freestanding HfO₂ membrane with (011) faces and 8 cation layers, derived from the polar oIII polymorph (Pca2_1), polar axis c, with 5 H2O taken up on each face per 37 Å² cell
functional: PBEsol on r²SCAN+rVV10 geometries
remark: the same calculation in r2SCAN+rVV10 missed its lab check; includes the effect of the field from its faces' net charge; rough, as the bare film leaves this phase
[E(slab + n H₂O) − E(bare slab) − n E(H₂O)]/n: -0.975 eV

freestanding Hf₀.₅Zr₀.₅O₂ membrane with (011) faces and 8 cation layers, derived from the polar oIII polymorph (Pca2_1), polar axis c, Hf and Zr in alternate planes, with 1 × (NH2⁻ added on the positive face and H⁺ added on the negative face) per 37 Å² cell
functional: HSE06 on r²SCAN+rVV10 geometries
remark: not checked against measurements; rough, as the bare film leaves this phase
total-energy change per pair of compensating surface charges, relative to the bare film, with NH₃ consumed (negative if favored): -0.122 eV

freestanding ZrO₂ membrane with (011) faces and 6 cation layers, derived from the polar oIII polymorph (Pca2_1), polar axis c, with 1 × (F⁻ added on the positive face and O replaced by F on the negative face) per 38 Å² cell
functional: r²SCAN+rVV10
remark: not checked against measurements; rough, as the bare film leaves this phase
surface charge-pair formation energy E_f with respect to the clean film (per pair, HF in, H₂O out, favorable if negative): -1.801 eV